Simulation summary

Compound; Space group; System; Functional; Remark; Net spin moment of the cell [μB]; Largest spin moment on one atom [μB]
cubic thallium manganese chloride; -; neutral Li interstitial defect (Li_{i}), simulation box of 30 atoms; DFT (PBEsol); doubtful; 0.000; 4.176
InHg2CsSe4; I222, no. 23; substitutional Au impurity at the Hg site (Au_{Hg}), 1 of 8 replaced; DFT (PBEsol); -; 0.998; 0.172